Computed values

monoclinic PtNiCu$_2$ in #12, (010) surface, 5.3-Å-thick slab by PBEsol → mean distance to the nearest neighbour 2.453 Å, distance between the film's outermost nuclei 3.845 Å, shortest distance between two atoms 2.438 Å
PbSb2O6 in P-31m, (11-20) surface, 5.4 Å film by PBE → mean distance to the nearest neighbour 1.990 Å, distance between the film's outermost nuclei 4.240 Å, shortest distance between two atoms 1.875 Å
SnGeO4 in I-4m2, (100) surface, 5.8 Å film by r²SCAN → mean distance to the nearest neighbour 1.879 Å, distance between the film's outermost nuclei 5.017 Å, shortest distance between two atoms 1.735 Å
orthorhombic TaNbN$_2$ in #44, (100) surface, 7.3-Å-thick slab by PBEsol → mean distance to the nearest neighbour 2.128 Å, distance between the film's outermost nuclei 5.720 Å, shortest distance between two atoms 2.033 Å
rhombohedral MnBi$_2$Se$_2$Te$_2$ in #166, 2D slab, 2 ML by PBE+D3(BJ) → mean distance to the nearest neighbour 2.897 Å, height between the outermost atoms 23.45 Å, mean spacing of the layers 13.14 Å
beta-NaFeO2-type zinc germanium dinitride, (100) surface, 5.5-Å-thick slab by PBEsol → mean distance to the nearest neighbour 1.803 Å, distance between the film's outermost nuclei 3.867 Å, shortest distance between two atoms 1.764 Å
beta-disodium disulfide, (11$\bar{2}$0) surface, 4.5-Å-thick slab by r²SCAN → mean distance to the nearest neighbour 2.420 Å, distance between the film's outermost nuclei 2.441 Å, shortest distance between two atoms 2.135 Å
trigonal HfSiC$_2$ in #156, (11$\bar{2}$0) surface, 8.3-Å-thick slab by PBE → mean distance to the nearest neighbour 1.960 Å, distance between the film's outermost nuclei 7.182 Å, shortest distance between two atoms 1.787 Å
AuSn, (10-10) film, about 12 Å thick, with Cd for the outermost Sn by PBE → mean distance to the nearest neighbour 2.823 Å, height between the outermost atoms 9.339 Å, distance from a replaced site to the nearest atom of the rest of the film 2.795 Å
monoclinic CuAl$_3$ in #12, (010) surface, 4.2-Å-thick slab by PBEsol → mean distance to the nearest neighbour 2.635 Å, distance between the film's outermost nuclei 2.900 Å, shortest distance between two atoms 2.443 Å
WMoSi$_4$, (100)-oriented film, ~8 Å thick ({001} of the parent tetragonal lattice), outermost Si replaced by Ge by PBE → mean distance to the nearest neighbour 2.625 Å, height between the outermost atoms 6.783 Å, distance from a replaced site to the nearest atom of the rest of the film 2.705 Å
rhombohedral Ga$_2$TeSe in #160, 2D slab, 3 ML by PBE+D3(BJ) → mean distance to the nearest neighbour 2.514 Å, height between the outermost atoms 21.14 Å, mean spacing of the layers 8.122 Å
orthorhombic SnHf$_3$O$_8$ in #71, (001) surface, 6.8-Å-thick slab by PBEsol → mean distance to the nearest neighbour 1.979 Å, distance between the film's outermost nuclei 6.367 Å, shortest distance between two atoms 1.912 Å
tetragonal ThCu$_2$Ge$_2$ in #139, (100) surface, 8.3-Å-thick slab by PBEsol → mean distance to the nearest neighbour 2.529 Å, distance between the film's outermost nuclei 6.526 Å, shortest distance between two atoms 2.370 Å
AlAs (aluminium arsenide), (10$\bar{1}$0)-oriented film, thickness ≈ 14 Å, Sb substituted for the outermost As by PBEsol → mean distance to the nearest neighbour 2.469 Å, height between the outermost atoms 12.70 Å, distance from a replaced site to the nearest atom of the rest of the film 2.555 Å
hexagonal ScAu$_3$ in #194, (0001) surface, 7.2-Å-thick slab by PBE → mean distance to the nearest neighbour 2.891 Å, distance between the film's outermost nuclei 4.896 Å, shortest distance between two atoms 2.809 Å
alpha-tin(II) selenide, 2D slab, 1-layer by rev-vdW-DF2 → mean distance to the nearest neighbour 2.726 Å, height between the outermost atoms 2.813 Å, lattice constant a 4.264 Å, lattice constant b 4.367 Å
cuprostibite (dicopper antimonide), (100) surface, 8.1-Å-thick slab by PBE → mean distance to the nearest neighbour 2.563 Å, distance between the film's outermost nuclei 6.225 Å, shortest distance between two atoms 2.502 Å
rhombohedral LN in #161, (11$\bar{2}$0) surface, 7.6-Å-thick slab by LDA → mean distance to the nearest neighbour 1.871 Å, distance between the film's outermost nuclei 7.733 Å, shortest distance between two atoms 1.757 Å
wolframite-type indium orthotantalate, (010) surface, 17.4-Å-thick slab by PBEsol → mean distance to the nearest neighbour 1.958 Å, distance between the film's outermost nuclei 16.05 Å, shortest distance between two atoms 1.885 Å
monoclinic Ge$_2$Sb$_2$Te$_5$ (GST-225) in #8, (010) surface, 9.0-Å-thick slab by r²SCAN (remark: doubtful: the cell's symmetry or starting geometry may have kept it from a lower structure) → mean distance to the nearest neighbour 2.780 Å, distance between the film's outermost nuclei 6.511 Å, shortest distance between two atoms 2.665 Å
tetragonal hafnium dioxide by PBEsol (remark: doubtful) → mean distance to the nearest neighbour 2.051 Å, shortest distance between two atoms 2.051 Å
rock-salt cadmium(II) oxide, (001) surface, 11.8-Å-thick slab by PBEsol → mean distance to the nearest neighbour 2.337 Å, distance between the film's outermost nuclei 9.385 Å, shortest distance between two atoms 2.329 Å
rhombohedral Li$_4$CdP$_2$ in #166, (11$\bar{2}$0) surface, 8.7-Å-thick slab by PBE → mean distance to the nearest neighbour 2.438 Å, distance between the film's outermost nuclei 6.589 Å